Calculated properties

With r2SCAN+rVV10, we obtain for C10H8N14Zn (P-1) a bulk modulus K of 16 GPa. Calculations on rhombohedral Ni2SrSi (R-3m, No. 166) with r²SCAN yield a bulk modulus K of 86 GPa.